Calculated properties

the fcc Cu Σ13 (320)[001] symmetric tilt GB with C at the boundary (boundary loaded with 1.45 solute atoms per nm²) was studied in r2SCAN (remark: this method missed its lab check), where its ΔE$_{seg}$ of the lowest-energy segregation site vs. the most stable bulk Cu site (negative = favourable) equals -0.70 eV.